Calculated properties

* RhSi (Pnma), free-standing 0.47 nm diameter [001] nanowire, 8 atoms per repeat, as Rh4Si4, 300 K, current along the wire: PBEsol + non-self-consistent spin-orbit coupling on rescaled r²SCAN geometries (remark: not checked against measurements; partly reconstructed from the ideal cut; gapped, so only thermal carriers conduct and the value is very unsure) Sharvin conductance 0.0451 G₀, area-specific ballistic conductance G_bal/A 0.0206 ×10¹⁵ S/m², Sharvin conductance per unit area relative to the bulk value 0.0872, relative conductivity σ/σ_bulk (constant-τ approximation, same τ for both) 0.0481